{"compound": "A-type La2O3", "system": "C_La defect, charge +3, spin 1, about C1 symmetry, nucleus: La with 7 O at 2.35 to 2.77 Å, 2.77 Å from the atom with the most spin", "method": "r2SCAN on HSE06 geometries", "remark": "a lower, rearranged state exists; not fully relaxed; the isotropic part lacks core polarization", "isotropic hyperfine constant a_iso of ¹³⁹La [MHz]": -11.3, "b(¹³⁹La) (A∥ = a_iso + 2b) [MHz]": 0.84}